Relaxed structures from a DFT study of atomic O adsorbed on Al/Ru-terminated RuAl(110)

They can include metastable forms and reference structures, such as a clean host or a free molecule. Learned potentials proposed many of the starting structures, and made any amorphous part.

A slab (Al32ORu32), relaxed in rev-vdW-DF2 with the first 32 atoms held:
65
Lattice="10.3674 0 0 -3.4558 9.7744 0 0 0 20" pbc="T T F"
Ru 0.864 1.222 6
Al 3.456 1.222 6
Ru 6.048 1.222 6
Al 8.639 1.222 6
Al 0 3.665 6
Ru 2.592 3.665 6
Al 5.184 3.665 6
Ru 7.776 3.665 6
Ru -0.864 6.109 6
Al 1.728 6.109 6
Ru 4.32 6.109 6
Al 6.912 6.109 6
Al -1.728 8.553 6
Ru 0.864 8.553 6
Al 3.456 8.553 6
Ru 6.048 8.553 6
Al 0 0 8.116
Ru 2.592 0 8.116
Al 5.184 0 8.116
Ru 7.776 0 8.116
Ru -0.864 2.444 8.116
Al 1.728 2.444 8.116
Ru 4.32 2.444 8.116
Al 6.912 2.444 8.116
Al -1.728 4.887 8.116
Ru 0.864 4.887 8.116
Al 3.456 4.887 8.116
Ru 6.048 4.887 8.116
Ru -2.592 7.331 8.116
Al 0 7.331 8.116
Ru 2.592 7.331 8.116
Al 5.184 7.331 8.116
Ru 0.862 1.221 10.207
Al 3.445 1.229 10.205
Ru 6.046 1.21 10.214
Al 8.641 1.217 10.198
Al 0.001 3.665 10.233
Ru 2.592 3.668 10.207
Al 5.184 3.662 10.206
Ru 7.78 3.663 10.202
Ru -0.86 6.106 10.202
Al 1.733 6.109 10.198
Ru 4.323 6.119 10.239
Al 6.922 6.102 10.211
Ru 6.039 8.546 10.239
Al -1.725 8.554 10.206
Ru 0.874 8.558 10.214
Al 3.458 8.551 10.205
Ru 2.566 0.027 12.3
Ru 7.729 0.008 12.347
Al 5.1 0.059 12.305
Al 6.875 2.409 12.346
Ru 9.458 2.39 12.298
Ru 4.286 2.459 12.3
Ru 6.105 4.814 12.3
Ru 0.899 4.948 12.298
Al 3.489 4.88 12.318
Ru -2.504 7.301 12.3
Al 0.021 7.376 12.346
Ru 2.568 7.372 12.347
Al -3.438 9.746 12.318
Al 1.678 2.479 12.357
Al -1.675 4.85 12.354
Al 5.369 7.2 12.372
O 4.156 8.058 13.398

A slab (Al32ORu32), relaxed in rev-vdW-DF2 with the first 32 atoms held:
65
Lattice="10.3674 0 0 -3.4558 9.7744 0 0 0 20" pbc="T T F"
Ru 0.864 1.222 6
Al 3.456 1.222 6
Ru 6.048 1.222 6
Al 8.639 1.222 6
Al 0 3.665 6
Ru 2.592 3.665 6
Al 5.184 3.665 6
Ru 7.776 3.665 6
Ru -0.864 6.109 6
Al 1.728 6.109 6
Ru 4.32 6.109 6
Al 6.912 6.109 6
Al -1.728 8.553 6
Ru 0.864 8.553 6
Al 3.456 8.553 6
Ru 6.048 8.553 6
Al 0 0 8.116
Ru 2.592 0 8.116
Al 5.184 0 8.116
Ru 7.776 0 8.116
Ru -0.864 2.444 8.116
Al 1.728 2.444 8.116
Ru 4.32 2.444 8.116
Al 6.912 2.444 8.116
Al -1.728 4.887 8.116
Ru 0.864 4.887 8.116
Al 3.456 4.887 8.116
Ru 6.048 4.887 8.116
Ru -2.592 7.331 8.116
Al 0 7.331 8.116
Ru 2.592 7.331 8.116
Al 5.184 7.331 8.116
Ru 0.863 1.221 10.207
Al 3.451 1.228 10.209
Ru 6.043 1.217 10.22
Al 8.64 1.228 10.206
Al -0.007 3.66 10.205
Ru 2.589 3.666 10.212
Al 5.186 3.669 10.206
Ru 7.773 3.665 10.214
Ru -0.862 6.112 10.22
Al 1.73 6.105 10.209
Ru 4.318 6.109 10.207
Al 6.908 6.104 10.205
Al -1.736 8.554 10.21
Ru 0.862 8.553 10.232
Al 3.46 8.551 10.21
Ru 6.045 8.553 10.212
Al 0.045 0.001 12.318
Ru 7.806 0.022 12.293
Al 1.739 2.398 12.318
Ru 9.502 2.443 12.313
Ru 4.326 2.483 12.294
Al 6.913 2.451 12.35
Ru 0.854 4.852 12.292
Al 3.438 4.932 12.318
Ru 6.045 4.89 12.312
Al 8.631 4.879 12.35
Al 5.133 7.33 12.318
Ru 7.742 7.312 12.294
Ru 2.555 7.356 12.276
Ru -0.831 9.752 12.275
Al 5.247 0.095 12.456
Al -0.07 7.237 12.453
O 0.862 8.552 13.347
